Calculated properties

| Formula | Symmetry | System | Functional | Result |
|---|---|---|---|---|
| AsTe | Fm-3m, No. 225 | - | HSE06 | mean density of states in a window of roughly ±0.2 eV centred on E<sub>F</sub> 0.460 states/eV per atom; mean Fermi speed 16.71 10⁵ m/s |
| CPbTa<sub>3</sub> | Cmcm, No. 63 | - | HSE06 | mean density of states in a window of roughly ±0.2 eV centred on E<sub>F</sub> 0.436 states/eV per atom |
| La3B2C2N2 | C2/m | +1% biaxial strain in the (100) plane, other dimensions held | PBEsol | mean density of states in a window of roughly ±0.2 eV centred on E<sub>F</sub> 0.227 states/eV per atom; strain-induced change in total energy 1.937 meV/atom; mean in-plane normal stress in the tension-positive convention 2.131 GPa |
| BGa<sub>3</sub>InSb<sub>5</sub> | R3m, No. 160 | - | PBEsol | mean density of states in a window of roughly ±0.2 eV centred on E<sub>F</sub> 0.068 states/eV per atom |
| Mo<sub>2</sub>Nb<sub>3</sub>W<sub>2</sub> | R-3m, No. 166 | - | r2SCAN | mean density of states in a window of roughly ±0.2 eV centred on E<sub>F</sub> 0.502 states/eV per atom |
| CaFeRhP2 | I-4m2 | - | TM | mean density of states in a window of roughly ±0.2 eV centred on E<sub>F</sub> 0.405 states/eV per atom |
| Ag<sub>4</sub>BiNi<sub>4</sub> | I4/mmm, No. 139 | lattice fixed to that of Ag<sub>4</sub>Cd<sub>4</sub>Bi | PBEsol | mean density of states in a window of roughly ±0.2 eV centred on E<sub>F</sub> 1.184 states/eV per atom; spin polarisation of the electronic states near the Fermi level -63.01 %; largest atomic spin magnetic moment 0.649 μB |
| Au<sub>2</sub>Li | Fd-3m, No. 227 | - | OFR2 | mean density of states in a window of roughly ±0.2 eV centred on E<sub>F</sub> 0.255 states/eV per atom |
| Na2Hg2CaBi2 | R-3m | - | r2SCAN+SOC | mean density of states in a window of roughly ±0.2 eV centred on E<sub>F</sub> 0.338 states/eV per atom |
| AgAu<sub>3</sub>In<sub>3</sub>Sb<sub>2</sub> | I-4m2, No. 119 | biaxial ε<sub>∥</sub> = -1%, (110) plane | LDA | mean density of states in a window of roughly ±0.2 eV centred on E<sub>F</sub> 0.282 states/eV per atom |
| BiLa<sub>3</sub>Sb<sub>3</sub>Y | Amm2, No. 38 | - | HSEsol | mean density of states in a window of roughly ±0.2 eV centred on E<sub>F</sub> 0.079 states/eV per atom |
| AuTa<sub>2</sub> | C2/m, No. 12 | lattice fixed to that of V<sub>2</sub>Au | HISS | mean density of states in a window of roughly ±0.2 eV centred on E<sub>F</sub> 0.500 states/eV per atom |
| Hg<sub>2</sub>Li<sub>2</sub>P<sub>2</sub>Sr | R-3m, No. 166 | - | r2SCAN | mean density of states in a window of roughly ±0.2 eV centred on E<sub>F</sub> 0.557 states/eV per atom |
| CaMn2O3 | Cmmm | - | HSE06 | mean density of states in a window of roughly ±0.2 eV centred on E<sub>F</sub> 0.139 states/eV per atom; spin polarisation of the electronic states near the Fermi level -36.58 %; largest atomic spin magnetic moment 3.979 μB |
| Hf<sub>5</sub>Ta | P-62m, No. 189 | - | LDA (VWN) | mean density of states in a window of roughly ±0.2 eV centred on E<sub>F</sub> 1.295 states/eV per atom |
| infinite-layer CuO<sub>2</sub>Sr | P4/mmm, No. 123 | uniaxial [001] strain of -0.75% | rMS-RPBEl | mean density of states in a window of roughly ±0.2 eV centred on E<sub>F</sub> 0.179 states/eV per atom; mean Fermi speed 6.826 10⁵ m/s; strain-induced change in total energy 0.485 meV/atom; applied uniaxial stress (σ > 0 for tension) -1.244 GPa |